Simulation summary

Q: What does transition-state theory on rev-vdW-DF2//r2SCAN+rVV10 give for tricarbonyl(trimethylenemethane)ruthenium adsorbed on a full inhibitor layer of aniline (bound by aniline → aniline*; 3.3 per nm²) on amorphous HfO2 with 6.7 F per nm² (1.19 nm² cell, gas at 10 Pa) (remark: not checked against measurements; one patch of a glass that a learned potential made; the slab has a lower form; with estimated vibrations)?
A: The log10 of the equilibrium fractional coverage by the intact molecule, ignoring reactions (250 °C) is -9.5.

Task: estimate the transition-state theory on r2SCAN+rVV10 result for TaCl5 adsorbed on a full inhibitor layer of aniline (bound by aniline → C6H6N* + ½ H2; 2.7 per nm²) on bare tungsten(110) (lateral cell area 1.48 nm², under 10 Pa of gas) (remark: not checked against measurements; with estimated vibrations).
Answer: log10 of the equilibrium fractional coverage by the intact molecule, ignoring reactions (400 °C) -5.0

Q: What does transition-state theory on optB88-vdW//r2SCAN+rVV10 give for Mo(CO)6 adsorbed on a full inhibitor layer of benzotriazole (bound by benzotriazole → C6H4N3* + ½ H2; 5.0 per nm²), less one molecule per cell, on bare TiN(100) slab (lateral cell area 1.78 nm², under 10 Pa of gas) (remark: not checked against measurements; with estimated vibrations)?
A: The log10 of the equilibrium fractional coverage by the intact molecule, ignoring reactions (250 °C) is -8.5.